Computed values

At the PBE0-D3(BJ) on r²SCAN+rVV10 geometries level, the reaction Si-C + H2O → Si-OH + H-C of one molecule with one Si-C bond in hydrogenated amorphous silicon carbonitride (SiCN:H) with 39% H (modelled as Si36N22C28H54) (at one 1.85 Å bond picked as typical, with the attacked Si bonded to 1 H, 1 N and 2 C, and the leaving C to 1 H and 3 Si at angles of 106°, 110° and 116° to the bond) (remark: the glass is a bond-switching model) shows a calculated gap of the cell at Γ (before the molecule comes) of 5.67 eV, a calculated gap of the cell at Γ (with the molecule beside it, before it reacts) of 5.68 eV, a calculated gap of the cell at Γ (at the transition state) of 5.59 eV and a calculated gap of the cell at Γ (in the product) of 5.69 eV.